monoclinic gallium oxide, hydrogen–vacancy complex (H_i–V_Ga), charge -1, at a 4-fold site of Ga, Cs symmetry, local vibrational mode: the highest of 2, mainly a stretch of O-H by r2SCAN meta-GGA -> ω_harm 3577 cm^-1, ω_harm (defect H → D) 2604 cm^-1, harmonic frequency ω with an O atom 0.97 Å away from the defect's H labeled as ¹⁸O instead of ¹⁶O 3565 cm^-1
β-Si3N4(0001) with NH2 and NH coverages of 6.0 and 6.0 nm⁻², band of the rock of CH3 bonded to Si (the 3rd highest in wavenumber of 4 such; one mode per cell) at the reacting site after the step N-H* + SiMe3(NMe2) → N-SiMe2(NMe2)* + CH4, 1.5 nm² surface cell by rev-vdW-DF2 (remark: such values missed their lab check in r2SCAN+rVV10; the product may have lower forms) -> harmonic vibrational wavenumber ν̃ 735 cm^-1
H/Si0.5Ge0.5(001)-(2×1) (covered except at the reacting site), band of the umbrella of SiH3 bonded to Si (2 modes per cell) at the reacting site after the step Si2H6(g) → SiH3* + SiH3* (at the two atoms of one dimer (bare Si and bare Si)), 2.5 nm² surface cell by rev-vdW-DF2 (remark: the product may have lower forms) -> intensity-weighted mean harmonic frequency 829 cm^-1
bare AlN(10-10), band of the skeletal bend at Al bonded to four N (mixed with the rock of CH3 bonded to Al and Si; symmetric Si-C stretch of CH3 bonded to Si; the higher in wavenumber of 2 such; one mode per cell) at the reacting site after the step SiMe3(NMe2) → SiMe3* + NMe2*, 0.9 nm² surface cell by GGA-PBEsol (remark: the product may have lower forms; less sure, as it couples to atoms that were held) -> harmonic vibrational wavenumber ν̃ 660 cm^-1